{"formula": "bixbyite In₂O₃", "case": "Pᵢ defect, in the growth environment that most promotes this defect", "xc": "r²SCAN with HSE06 band edges", "defect formation energy at mid-gap [eV]": -1.20}
{"formula": "Sr2YSbO6", "sg": "P21/c", "case": "W on Sb's site, in the growth that favours it most", "xc": "r²SCAN with HSE06 band edges", "remark": "further charges may be stable", "defect formation energy at mid-gap [eV]": -0.45}